Relaxed structures from a DFT study of the etch step (*O)Si(OH)3 + H2O(g) + H2O(g) → *OH + H2O(g) + Si(OH)4(g) (H2O breaking the last Si-O back bond, with a second H2O as the proton's relay; once the site has reacted with 2 H2O) on amorphous Si2N2O with 1.7 NH2, 3.4 OH and 3.4 NH per nm²

They can include metastable forms, forms that only their symmetry keeps from distorting, and reference structures, such as a clean host or a free molecule. Many lattices were held, and may come from another functional. Learned potentials proposed many of the starting structures, and made any amorphous part.

A slab (25 H, 37 N, 18 O and 34 Si atoms), relaxed in r2SCAN+rVV10 with the first 43 atoms held:
114
Lattice="10.922 0 0 0.0679 10.7905 0 0 0 30" pbc="T T F"
H 0.708 9.594 6
H 10.115 7.177 6.79
N 0.896 10.101 6.853
H 7.608 5.787 6.981
H 4.85 7.588 7.139
H 3.106 3.447 7.18
H 0.412 4.178 7.15
H 6.426 8.573 7.28
H 3.903 5.499 7.486
H 7.761 3.693 7.649
O 9.733 1.228 7.785
H 4.053 0.94 7.923
N 7.094 8.241 7.956
Si 10.594 10.637 7.956
N 2.712 3.195 8.079
Si 4.576 6.609 8.206
Si 7.427 6.565 8.23
Si 10.137 7.73 8.165
N 9.49 9.339 8.226
N 7.232 0.273 8.261
Si 1.631 9.395 8.302
H 3.095 9.39 8.338
N 7.762 3.068 8.436
Si 1.142 3.917 8.402
H 6.286 0.528 8.525
Si 8.35 1.5 8.583
N 0.922 7.84 8.628
Si 3.59 1.934 8.909
Si 7.85 9.495 8.861
N 6.018 6.035 9.082
N 8.939 6.819 9.06
N 0.775 10.541 9.269
N 3.588 7.161 9.469
O 0.424 2.97 9.571
N 1.164 5.246 9.554
Si 1.85 6.815 9.665
O 4.874 2.335 9.835
O 2.588 1.441 10.069
Si 8.107 3.356 10.133
N 8.503 1.684 10.304
N 9.365 4.446 10.44
Si 9.002 6.091 10.548
Si 0.161 4.258 10.594
Si 1.458 0.441 10.609
N 7.667 9.654 10.606
Si 6.159 5.458 10.729
N 6.684 3.822 10.953
Si 7.76 0.531 11.241
Si 3.833 7.17 11.187
Si 5.566 2.558 11.293
O 10.347 6.603 11.277
N 2.104 7.261 11.345
O 2.459 10.04 11.265
N 7.521 6.292 11.405
O 4.789 5.876 11.497
N 0.431 1.038 11.89
N 6.255 1.089 11.934
O 4.397 8.369 12.131
Si 1.816 8.788 12.066
N 0.143 9.114 12.07
N 0.433 4.014 12.316
Si 7.96 9.205 12.312
O 4.644 3.329 12.366
Si 10.438 7.638 12.538
N 8.785 10.74 12.541
Si 10.459 10.611 12.674
Si 0.836 2.412 12.878
N 8.838 7.915 12.944
Si 8.008 6.406 13.045
N 2.449 2.216 13.336
Si 5.91 0.182 13.423
N 6.627 9.335 13.389
Si 3.693 3.342 13.651
Si 10.81 5.085 13.692
N 0.412 6.75 13.673
N 2.325 8.695 13.715
Si 4.006 8.97 13.655
N 9.06 5.213 13.782
N 4.317 10.683 13.76
O 3.218 4.812 14.119
O 10.89 2.136 14.269
O 10.66 10.462 14.314
Si 3.214 1.093 14.433
N 6.98 6.524 14.387
H 7.625 0.799 14.586
O 6.68 1.004 14.645
Si 6.481 8.169 14.737
Si 1.4 7.674 14.762
N 4.8 8.203 14.936
N 4.251 2.383 14.97
N 0.659 4.57 15.129
Si 0.305 0.857 15.235
H 7.238 3.36 15.207
Si 8.089 5.438 15.239
H 5.197 2.249 15.298
H 4.289 7.452 15.396
H 10.795 9.103 15.437
N 1.973 0.605 15.499
Si 2.286 5.017 15.48
H 0.35 3.708 15.552
O 7.446 4.066 15.83
N 2.371 6.691 15.774
O 0.456 8.448 15.857
O 7.357 8.696 16.006
H 2.241 10.699 16.209
H 9.664 6.765 16.378
H 3.381 3.411 16.476
H 7.828 7.979 16.473
N 8.817 6.233 16.567
O 10.506 0.947 16.678
O 2.834 4.173 16.746
H 9.568 0.751 16.756
H 2.273 6.943 16.752
H 8.947 5.688 17.409

A slab (25 H, 37 N, 18 O and 34 Si atoms), relaxed in r2SCAN+rVV10 with the first 43 atoms held:
114
Lattice="10.922 0 0 0.0679 10.7905 0 0 0 30" pbc="T T F"
H 0.708 9.594 6
H 10.115 7.177 6.79
N 0.896 10.101 6.853
H 7.609 5.787 6.981
H 4.85 7.588 7.139
H 3.106 3.447 7.18
H 0.412 4.178 7.151
H 6.426 8.573 7.281
H 3.903 5.499 7.486
H 7.761 3.693 7.649
O 9.733 1.228 7.785
H 4.053 0.94 7.923
N 7.094 8.241 7.956
Si 10.594 10.637 7.956
N 2.712 3.195 8.079
Si 4.576 6.609 8.206
Si 7.427 6.565 8.23
Si 10.137 7.73 8.165
N 9.49 9.339 8.226
N 7.232 0.273 8.261
Si 1.631 9.395 8.302
H 3.095 9.39 8.338
N 7.762 3.069 8.437
Si 1.142 3.917 8.402
H 6.286 0.528 8.525
Si 8.35 1.501 8.583
N 0.922 7.84 8.628
Si 3.59 1.934 8.909
Si 7.85 9.495 8.861
N 6.018 6.035 9.082
N 8.939 6.819 9.06
N 0.775 10.541 9.269
N 3.588 7.161 9.469
O 0.424 2.97 9.571
N 1.164 5.246 9.554
Si 1.85 6.815 9.665
O 4.874 2.335 9.835
O 2.588 1.441 10.069
Si 8.107 3.356 10.133
N 8.503 1.684 10.305
N 9.365 4.446 10.44
Si 9.002 6.091 10.548
Si 0.161 4.258 10.594
Si 1.459 0.439 10.608
N 7.645 9.66 10.603
Si 6.159 5.459 10.728
N 6.685 3.824 10.951
Si 3.833 7.168 11.185
Si 7.767 0.537 11.253
Si 5.565 2.564 11.296
O 10.348 6.601 11.276
N 2.105 7.257 11.345
O 2.461 10.036 11.261
N 7.521 6.289 11.409
O 4.79 5.876 11.497
N 0.433 1.037 11.888
N 6.275 1.119 11.978
O 4.398 8.367 12.125
Si 1.819 8.785 12.063
N 0.149 9.11 12.071
O 4.632 3.345 12.348
N 0.434 4.015 12.314
Si 7.964 9.203 12.302
Si 10.441 7.636 12.537
N 8.801 10.721 12.521
Si 10.464 10.608 12.674
Si 0.837 2.413 12.871
N 8.84 7.912 12.939
Si 8.012 6.404 13.048
N 2.45 2.22 13.326
Si 5.923 0.178 13.436
N 6.625 9.329 13.377
Si 3.69 3.348 13.639
Si 4.006 8.972 13.645
Si 10.816 5.085 13.692
N 0.417 6.748 13.671
N 2.328 8.691 13.712
N 4.315 10.681 13.738
N 9.067 5.22 13.792
O 3.217 4.818 14.113
O 10.896 2.144 14.263
O 10.676 10.467 14.314
Si 3.221 1.094 14.416
N 6.997 6.537 14.404
O 6.678 0.936 14.707
Si 6.475 8.172 14.722
Si 1.405 7.672 14.759
N 4.263 2.386 14.948
N 4.798 8.204 14.929
N 0.662 4.571 15.131
Si 0.316 0.869 15.229
H 7.092 0.284 15.291
H 5.215 2.241 15.252
H 7.384 3.374 15.297
Si 8.129 5.483 15.263
H 4.282 7.457 15.39
H 10.824 9.127 15.421
N 1.985 0.61 15.49
H 0.362 3.702 15.543
Si 2.291 5.016 15.477
N 2.373 6.691 15.775
O 0.457 8.452 15.849
O 7.518 4.117 15.899
O 7.334 8.772 15.981
H 2.253 10.698 16.193
H 9.696 6.882 16.33
H 3.397 3.409 16.455
H 7.851 8.092 16.457
N 8.861 6.342 16.552
H 9.572 0.922 16.725
O 10.529 0.967 16.679
O 2.845 4.165 16.735
H 2.267 6.942 16.752
H 9.023 5.823 17.405

A slab (31 H, 37 N, 23 O and 35 Si atoms), relaxed in r2SCAN+rVV10 with the first 43 atoms held:
126
Lattice="10.922 0 0 0.0679 10.7905 0 0 0 30" pbc="T T F"
H 0.708 9.594 6
H 10.115 7.177 6.79
N 0.896 10.101 6.853
H 7.609 5.787 6.981
H 4.85 7.588 7.139
H 3.106 3.447 7.18
H 0.412 4.178 7.151
H 6.426 8.573 7.281
H 3.903 5.499 7.486
H 7.761 3.693 7.649
O 9.733 1.228 7.785
H 4.053 0.94 7.923
N 7.094 8.241 7.956
Si 10.594 10.637 7.956
N 2.712 3.195 8.079
Si 4.576 6.609 8.206
Si 7.427 6.565 8.23
Si 10.137 7.73 8.165
N 9.49 9.339 8.226
N 7.232 0.273 8.261
Si 1.631 9.395 8.302
H 3.095 9.39 8.338
N 7.762 3.069 8.437
Si 1.142 3.917 8.402
H 6.286 0.528 8.525
Si 8.35 1.501 8.583
N 0.922 7.84 8.628
Si 3.59 1.934 8.909
Si 7.85 9.495 8.861
N 6.018 6.035 9.082
N 8.939 6.819 9.06
N 0.775 10.541 9.269
N 3.588 7.161 9.469
O 0.424 2.97 9.571
N 1.164 5.246 9.554
Si 1.85 6.815 9.665
O 4.874 2.335 9.835
O 2.588 1.441 10.069
Si 8.107 3.356 10.133
N 8.503 1.684 10.305
N 9.365 4.446 10.44
Si 9.002 6.091 10.548
Si 0.161 4.258 10.594
Si 1.454 0.444 10.608
N 7.673 9.652 10.608
Si 6.159 5.458 10.731
N 6.683 3.82 10.952
Si 7.764 0.527 11.24
Si 3.831 7.174 11.187
Si 5.566 2.556 11.292
O 10.347 6.609 11.274
N 2.103 7.269 11.343
O 2.457 10.045 11.267
N 7.522 6.287 11.409
O 4.79 5.883 11.499
N 0.424 1.043 11.885
N 6.254 1.082 11.936
O 4.391 8.374 12.134
Si 1.809 8.795 12.065
N 0.137 9.12 12.081
N 0.44 4.019 12.31
Si 7.965 9.201 12.316
O 4.633 3.327 12.351
Si 10.438 7.637 12.542
N 8.783 10.744 12.548
Si 10.46 10.621 12.689
Si 0.833 2.416 12.871
N 8.838 7.91 12.948
Si 8.014 6.392 13.051
N 2.445 2.209 13.333
Si 5.908 0.162 13.415
N 6.622 9.319 13.382
Si 3.681 3.348 13.633
Si 10.816 5.086 13.691
N 0.423 6.75 13.67
N 2.316 8.709 13.713
Si 3.992 8.972 13.655
N 9.074 5.221 13.792
N 4.325 10.677 13.804
O 3.205 4.824 14.087
O 10.877 2.159 14.252
O 10.671 10.496 14.327
H 7.603 1.122 14.366
N 7.001 6.525 14.406
Si 3.21 1.106 14.451
O 6.679 0.985 14.633
Si 6.481 8.156 14.734
Si 1.391 7.689 14.763
N 4.784 8.166 14.927
N 4.247 2.41 14.969
N 0.674 4.565 15.124
H 5.219 2.305 15.228
H 4.333 7.301 15.226
Si 0.292 0.906 15.256
Si 8.165 5.519 15.286
H 10.825 9.166 15.414
N 1.966 0.64 15.52
Si 2.288 5.039 15.457
H 0.343 3.728 15.578
N 2.367 6.704 15.758
O 0.44 8.472 15.838
O 7.593 4.15 15.917
O 7.255 8.714 16.051
H 9.714 7.043 16.227
H 2.232 10.778 16.273
H 7.237 1.262 16.388
H 3.412 3.42 16.408
N 8.946 6.432 16.505
H 7.811 8.038 16.494
H 9.51 1.117 16.738
O 10.492 1.052 16.682
O 2.914 4.213 16.714
H 2.416 7.016 16.723
H 4.56 8.612 16.8
O 7.897 1.687 16.962
Si 7.76 3.285 17.302
H 4.355 5.313 17.293
H 9.234 5.909 17.326
O 5.19 5.789 17.441
O 4.281 8.455 17.725
H 4.933 6.675 17.762
H 9.884 3.03 17.995
O 9.182 3.689 17.993
H 6.049 4.448 18.107
O 6.496 3.581 18.242
H 4.833 9.038 18.258

A slab (27 H, 37 N, 21 O and 35 Si atoms), relaxed in r2SCAN+rVV10 with the first 43 atoms held:
120
Lattice="10.922 0 0 0.0679 10.7905 0 0 0 30" pbc="T T F"
H 0.708 9.594 6
H 10.115 7.177 6.79
N 0.896 10.101 6.853
H 7.609 5.787 6.981
H 4.85 7.588 7.139
H 3.106 3.447 7.18
H 0.412 4.178 7.151
H 6.426 8.573 7.281
H 3.903 5.499 7.486
H 7.761 3.693 7.649
O 9.733 1.228 7.785
H 4.053 0.94 7.923
N 7.094 8.241 7.956
Si 10.594 10.637 7.956
N 2.712 3.195 8.079
Si 4.576 6.609 8.206
Si 7.427 6.565 8.23
Si 10.137 7.73 8.165
N 9.49 9.339 8.226
N 7.232 0.273 8.261
Si 1.631 9.395 8.302
H 3.095 9.39 8.338
N 7.762 3.069 8.437
Si 1.142 3.917 8.402
H 6.286 0.528 8.525
Si 8.35 1.501 8.583
N 0.922 7.84 8.628
Si 3.59 1.934 8.909
Si 7.85 9.495 8.861
N 6.018 6.035 9.082
N 8.939 6.819 9.06
N 0.775 10.541 9.269
N 3.588 7.161 9.469
O 0.424 2.97 9.571
N 1.164 5.246 9.554
Si 1.85 6.815 9.665
O 4.874 2.335 9.835
O 2.588 1.441 10.069
Si 8.107 3.356 10.133
N 8.503 1.684 10.305
N 9.365 4.446 10.44
Si 9.002 6.091 10.548
Si 0.161 4.258 10.594
Si 1.454 0.443 10.609
N 7.674 9.651 10.606
Si 6.16 5.459 10.732
N 6.685 3.822 10.95
Si 7.767 0.527 11.239
Si 3.831 7.172 11.186
Si 5.569 2.557 11.287
O 10.346 6.604 11.279
N 2.102 7.264 11.344
O 2.456 10.044 11.267
N 7.523 6.284 11.417
O 4.79 5.88 11.498
N 0.419 1.039 11.883
N 6.26 1.088 11.93
O 4.392 8.375 12.125
Si 1.814 8.791 12.066
N 0.141 9.115 12.08
O 4.632 3.33 12.339
N 0.428 4.02 12.316
Si 7.963 9.201 12.315
Si 10.44 7.635 12.543
N 8.784 10.741 12.546
Si 10.46 10.613 12.688
Si 0.821 2.414 12.869
N 8.84 7.911 12.948
Si 8.011 6.4 13.061
N 2.436 2.217 13.313
Si 5.902 0.168 13.404
N 6.616 9.326 13.371
Si 3.676 3.35 13.616
Si 10.82 5.083 13.707
N 0.42 6.748 13.678
N 2.327 8.697 13.713
Si 4.005 8.972 13.652
N 9.069 5.223 13.824
N 4.314 10.687 13.758
O 3.213 4.829 14.075
O 10.87 2.154 14.254
O 10.671 10.482 14.325
Si 3.203 1.102 14.418
H 7.605 1.095 14.354
N 7.004 6.552 14.42
O 6.68 0.981 14.627
Si 6.48 8.191 14.745
Si 1.407 7.68 14.762
N 4.234 2.402 14.944
N 4.799 8.209 14.932
N 0.693 4.562 15.137
H 5.192 2.292 15.244
Si 0.29 0.895 15.252
Si 8.15 5.541 15.295
H 4.284 7.471 15.406
H 10.83 9.14 15.448
N 1.968 0.628 15.491
Si 2.32 5.028 15.46
H 0.383 3.705 15.568
N 2.386 6.699 15.773
O 7.447 4.228 15.933
O 0.467 8.455 15.857
O 7.316 8.749 16.025
H 2.245 10.76 16.233
H 3.377 3.357 16.346
H 9.773 6.936 16.323
H 7.318 1.18 16.42
N 8.942 6.392 16.546
H 7.879 8.075 16.455
O 10.518 1.023 16.688
O 2.962 4.183 16.692
H 9.563 1.227 16.779
H 2.274 6.945 16.751
O 7.895 1.753 16.956
Si 7.337 3.264 17.23
H 9.068 5.897 17.421
H 5.156 3.822 17.541
O 5.787 3.105 17.67
O 8.313 3.94 18.346
H 8.511 3.433 19.136
